DFT results

At the r2SCAN+rVV10 level, a freestanding (001)-oriented tetragonal HfO2 (P42/nmc) thin film with a thickness of 6 cation layers (3 adsorbed H2O per face per 25 Å² surface unit cell, indices based on a 3.6 × 3.6 × 5.2 Å unit cell) (remark: not checked against measurements; the film left that phase as it relaxed, and what it became depends on the search; some molecules are loosely bound and turn easily; sensitive to the arrangement of H) shows a mean bond distance from O to its 3 nearest-neighbor cations at the surface where the vacuum level is lower of 2.07 Å, an average Bader charge QB of oxygen with 3 neighbouring cations at the face where the vacuum level is lower of -1.30 e, an average bond length d of OH with 1 cation neighbor on the lower-vacuum-level side of 2.13 Å, an average Bader charge q(OH) at sites with 1 nearest-neighbour cation on the face of lower vacuum level of -0.69 e, a mean d(cation–OH) for OH bonded to 2 cations on the face with lower E_vac of 2.11 Å and a mean Bader charge on OH coordinated to 2 cations on the lower-vacuum-level side of -0.66 e.